1. RuH(PF$_{2}$)$_{2}$* → Ru(PF$_{2}$)$_{2}$* + H* on Ru(0001): harmonic transition-state theory on RPBE//rev-vdW-DF2 (remark: no saddle, as the path falls straight to the products) log10 of the forward rate constant in s⁻¹ (200 °C) 13.0, log10 of the forward rate constant in s⁻¹ (300 °C) 13.0, log10 of the forward rate constant in s⁻¹ (400 °C) 12.9, log10 of the backward rate constant in s⁻¹ (300 °C, per site at unit coverages) 11.5
2. ring opening of adsorbed cyclo[CCHCHCHCH] to CHCHCHCHC* on Ir(111): harmonic transition-state theory on RPBE//rev-vdW-DF2 log10 of the forward rate constant in s⁻¹ (200 °C) 3.9, log10 of the forward rate constant in s⁻¹ (300 °C) 5.5, log10 of the forward rate constant in s⁻¹ (400 °C) 6.7, log10 of the backward rate constant in s⁻¹ (300 °C) -1.0
3. CH$_{3}$O* → HCHO* + H* on Mo(110): harmonic transition-state theory on optB88-vdW//rev-vdW-DF2 (remark: the same calculation in rev-vdW-DF2 missed its lab check on barriers) log10 of the forward rate constant in s⁻¹ (200 °C) 4.1, log10 of the forward rate constant in s⁻¹ (300 °C) 5.7, log10 of the forward rate constant in s⁻¹ (400 °C) 6.7, log10 of the backward rate constant in s⁻¹ (300 °C, per site at unit coverages) 3.7
4. reaction Mo(N(CH3)2)4* → Mo(CH3NCH2)(N(CH3)2)3* + H* on Si-terminated tetragonal MoSi2(112) precovered with 15.7 Si per nm², surface cell area 1.65 nm²: harmonic transition-state theory on RPBE//rev-vdW-DF2 (remark: the surface itself rearranges; the layer rearranges into a lower form than its reference; an adsorbed state may be short-lived; the barrier may be too high, as the path starts above the reactants' lowest state; the search may have missed a lower arrangement of the layer; the layer is metastable; may be too fast, as any rise to the separated fragments isn't counted) log10 of the forward rate constant in s⁻¹ (200 °C) 1.2, log10 of the forward rate constant in s⁻¹ (300 °C) 3.2, log10 of the forward rate constant in s⁻¹ (400 °C) 4.7
5. the reaction Si2* → 2 Si* on Al/Co-terminated CoAl(110): harmonic transition-state theory on r²SCAN+rVV10//rev-vdW-DF2 (remark: the same calculation in rev-vdW-DF2 missed its lab check on barriers; the slab's lower magnetic state isn't used) log10 of the forward rate constant in s⁻¹ (200 °C) 6.2, log10 of the forward rate constant in s⁻¹ (300 °C) 7.3, log10 of the forward rate constant in s⁻¹ (400 °C) 8.1, log10 of the backward rate constant in s⁻¹ (300 °C, per site at unit coverages) 6.7
6. CH$_{3}$C(O)CHC(CH$_{2}$)O(a) → CH$_{3}$C(O)CHCCH$_{2}$(a) + O(a) on IrAl(110)-Al/Ir: harmonic transition-state theory on RPBE//rev-vdW-DF2 log10 of the forward rate constant in s⁻¹ (200 °C) 1.2, log10 of the forward rate constant in s⁻¹ (300 °C) 3.3, log10 of the forward rate constant in s⁻¹ (400 °C) 4.8, log10 of the backward rate constant in s⁻¹ (300 °C, per site at unit coverages) 0.5
7. the reaction HI* → H* + I* on Al/Ni-terminated NiAl(110) precovered with 4.3 I per nm², 0.94 nm² cell: harmonic transition-state theory on optB88-vdW//rev-vdW-DF2 (remark: the same calculation in rev-vdW-DF2 missed its lab check on clean surfaces' barriers) log10 of the forward rate constant in s⁻¹ (200 °C) 13.0, log10 of the forward rate constant in s⁻¹ (300 °C) 12.9, log10 of the forward rate constant in s⁻¹ (400 °C) 12.8, log10 of the backward rate constant in s⁻¹ (300 °C, per site at unit coverages) 4.9
8. reaction Rh(C2H4)2(Cp)* → Rh(cyclo[CCHCHCHCH])(C2H4)2* + H* on Rh(111) precovered with 12.7 H per nm², surface cell area 1.57 nm²: harmonic transition-state theory on r²SCAN+rVV10//rev-vdW-DF2 (remark: the same calculation in rev-vdW-DF2 missed its lab check on clean surfaces' barriers; the slab's lower magnetic state isn't used; may be too fast, as any rise to the separated fragments isn't counted) log10 of the forward rate constant in s⁻¹ (200 °C) 8.7, log10 of the forward rate constant in s⁻¹ (300 °C) 9.4, log10 of the forward rate constant in s⁻¹ (400 °C) 9.8
9. TiF$_{4}$(a) → TiF$_{3}$(a) + F(a) on TiN(100)-N/Ti: harmonic transition-state theory on RPBE//rev-vdW-DF2 log10 of the forward rate constant in s⁻¹ (200 °C) -6.3, log10 of the forward rate constant in s⁻¹ (300 °C) -2.8, log10 of the forward rate constant in s⁻¹ (400 °C) -0.4, log10 of the backward rate constant in s⁻¹ (300 °C, per site at unit coverages) 4.9, log10 of the reaction probability per collision from the gas (300 °C) -6.8
10. MoON(ad) → MoN(ad) + O(ad) on β-Mo$_{2}$N(001) (Mo/N-terminated): harmonic transition-state theory on optB88-vdW//rev-vdW-DF2 (remark: the same calculation in rev-vdW-DF2 missed its lab check on barriers) log10 of the forward rate constant in s⁻¹ (200 °C) 0.2, log10 of the forward rate constant in s⁻¹ (300 °C) 2.5, log10 of the forward rate constant in s⁻¹ (400 °C) 4.0, log10 of the backward rate constant in s⁻¹ (300 °C, per site at unit coverages) 9.3
11. the reaction SiH3SiH2SiH2* → SiH2SiH2* + SiH3* on Si-terminated C54-TiSi2(111): harmonic transition-state theory on RPBE//rev-vdW-DF2 log10 of the forward rate constant in s⁻¹ (200 °C) 8.6, log10 of the forward rate constant in s⁻¹ (300 °C) 9.3, log10 of the forward rate constant in s⁻¹ (400 °C) 9.7, log10 of the backward rate constant in s⁻¹ (300 °C, per site at unit coverages) 7.6